Compound  Space group  System  Method  Result
Pd5InAs  P4/mmm  -  DFT-PBEsol  ρ_el-ph (T = 300 K, lowest-resistivity direction) 8.42 micro-ohm cm; electrical resistivity anisotropy ratio (max/min) 1.69; phonon-limited electrical resistivity at 77 K from the Ziman formula 2.09 micro-ohm cm; phonon-limited (1/ρ)(dρ/dT) at room temperature 0.353 % per K; Drude transport lifetime τ_tr at room temperature 40.4 fs; PBEsol plasma energy 3.24 eV
VPt3  P63/mmc  (20-21) surface  DFT (r2SCAN)  work function 5.1 eV
orthorhombic intermetallic ZrCu₆Ga₆  No. 71  -  r²SCAN, from the Fermi surface  average unscreened plasma frequency 5.00 eV
orthorhombic lutetium scandium aluminum oxide (LuScAl₂O₆)  No. 26  -  hybrid DFT (HSE06)  computed E_g^dir 6.60 eV